First-principles data

Within r2SCAN+rVV10, Mg₅Se₃ (P4/mmm, tetragonal) is found to have a formation enthalpy of -0.75 eV atom⁻¹.